We ran transition-state theory on ωB97M-V//r²SCAN+rVV10 on the etch step (*O)2SiF2 + Cl2(g) → (*O)SiClF2 + *OCl (Cl2 breaking the Si-O back bond; once the site has reacted with 1 HF) on a-SiO₂ with an areal fluorine density of 4.1×10¹⁴ cm⁻² (initial Si site coordination: 2 F at 1.56/1.57 Å + 2 O at 1.60/1.60 Å, A_cell = 1.45 nm²) (remark: r2SCAN+rVV10 missed its lab check on barriers; a lower path may exist; one patch of a glass that a learned potential made; one site of one small amorphous model; the surface is metastable, as it has a lower form) and found that its log10 of the rate of crossing the barrier in s⁻¹ (from the gas at 1 Torr, per free site, 25 °C) is -55.2, its log10 of the rate of crossing the barrier in s⁻¹ (from the gas at 1 Torr, per free site, 250 °C) is -31.0, its log10 of the rate of crossing the barrier in s⁻¹ (from the gas at 1 Torr, per free site, 600 °C) is -17.9, its log10 of the rate constant of crossing the barrier in s⁻¹ (from the adsorbed state, 25 °C) is -49.7, its log10 of the rate constant of crossing the barrier in s⁻¹ (from the adsorbed state, 250 °C) is -23.7 and its log10 of the rate constant of crossing the barrier in s⁻¹ (from the adsorbed state, 600 °C) is -9.8.